Simulation summary

DFT (r2SCAN) predicts that ZnAs2 (space group P21/c) (temperature: 300) has a LTC in the direction of easiest heat flow at 300 K from the phonon Boltzmann equation at the r2SCAN level of 10.26 W/mK, an average LTC at 300 K excluding isotope scattering, from r2SCAN Boltzmann transport calculations of 8.33 W/mK, a proportion of heat-carrying phonon scattering due to four-phonon interactions in an r2SCAN BTE calculation at 300 K of 6.6 %, a κ-weighted median phonon MFP (r2SCAN, BTE, 300 K) of 130.4 nm, a lattice thermal conductivity κa at 300 K from r2SCAN BTE calculations of 7.34 W/mK and a r2SCAN lattice thermal conductivity κL in the b direction at 300 K from the phonon Boltzmann equation of 7.25 W/mK.